Computed values

MoPBr [P-6m2]
functional: PBE+D3(BJ)
density: 6.435 g/cm³
mean distance to the nearest neighbour: 2.533 Å
lattice constant a: 3.185 Å
lattice constant c: 12.15 Å
mean distance from the P site to its 3 nearest neighbours: 2.436 Å

ordered W0.5Mo0.5Te2, 2D form, strained -1.2% along both in-plane axes
functional: GGA-PBE
ionization energy: 4.75 eV